formula & case & functional & shortest adsorbate–surface C–Ru distance [Å] & maximum adsorption-induced C–F bond length change [Å] \\
\hline
CF$_3$ adsorbed on Ru(0001)-(2×2)-O with 0.25 ML O in hcp hollows & coverage 0.99 per nm², intact & r2SCAN+rVV10 & 2.12 & 0.046 \\